Computed values

Crystal, Symmetry, Method, Result
LiCuSi4P6, Cm, r2SCAN meta-GGA, mean distance from Cu to its 4 nearest neighbours 2.285 Å; mean distance from Li to its 4 nearest neighbours 2.373 Å
CuAgCdSnS2Se2, P1, r2SCAN meta-GGA, mean distance from Cu to its 4 nearest neighbours 2.355 Å
CuAlSeTe, Cc, HSE06 hybrid DFT, mean distance from Cu to its 4 nearest neighbours 2.530 Å
NaCuHgSnSSe3, P1, r2SCAN meta-GGA, mean distance from Cu to its 4 nearest neighbours 2.386 Å
Cu2CdSnSTe3, Cm, r2SCAN meta-GGA, mean distance from Cu to its 4 nearest neighbours 2.524 Å
Fr2Li2ZnCuPo4, C222, r2SCAN meta-GGA, mean distance from Cu to its 4 nearest neighbours 2.768 Å